Q: What does r2SCAN meta-GGA give for Nb4SbSe8 in F-43m, #216?
A: The V/N is 24 Å³ per atom.

Task: estimate the HSE06 hybrid DFT result for Fe substituting for Cu in Ba2CuZn in P63/mmc (1 in 8) (remark: doubtful).
Answer: energy of substitution 1.1 eV